According to r2SCAN, H_i near the HfO2/InP(001) interface with In termination (0.5 Å into the amorphous HfO2 from interface 2, the lower cation-terminated (001) face of InP against HfO2, bonded to 1 H at charge +1, bonded to 1 Hf + 1 In at charge -1) (remark: one site in one model; one charge is only metastable; the defect moves or rebonds away from this site; the same calculation in HSE06 missed its lab check) has a +1/-1 trap level above the InP valence band edge of 1.51 eV.